According to vdW-DF-C09, Ba2SrSn3O9 (Cmmm) has a ΔHf of -2.43 eV/atom.
At the DFT-LDA level, trigonal SnAu2InBi (P3m1) (remark: doubtful: it includes the strain energy of another functional's geometry) shows a ΔHf of 0.12 eV/atom.
According to HSE06 hybrid DFT, monoclinic Au2HgSiSe3Te (Cm) (remark: doubtful: it includes the strain energy of another functional's geometry) has a ΔHf of -0.17 eV/atom.
At the HSE06 hybrid DFT level, monoclinic Ca3MgGe6 (Pm) shows a ΔHf of -0.22 eV/atom.
According to MS-B86bl, orthorhombic YCuAlGa (Cmc21) has a ΔHf of -0.52 eV/atom.
According to PET-OMAD-S (machine-learned potential), trigonal Ta6PdSn (P3) has a ΔHf of -0.11 eV/atom.
According to MACE-MPA-0 (machine-learned potential), orthorhombic Ta6MoW4Co (Imm2) has a ΔHf of -0.12 eV/atom.
According to GGA-PBEsol, Sc3Zr2N4 (R-3m) has a ΔHf of -1.84 eV/atom.
At the r2SCAN meta-GGA level, cubic PdNbSe (P213) shows a ΔHf of -0.21 eV/atom.
According to MS2, Cs6OSe2 (P-3m1) (remark: doubtful: it includes the strain energy of another functional's geometry) has a ΔHf of -1.11 eV/atom.
At the SevenNet-0 (machine-learned potential) level, orthorhombic Sr2Bi2O7 (Imma) shows a ΔHf of -1.75 eV/atom.
At the vdW-DF3-opt2 level, PdAu5Cu4 (Cmmm) shows a ΔHf of -0.08 eV/atom.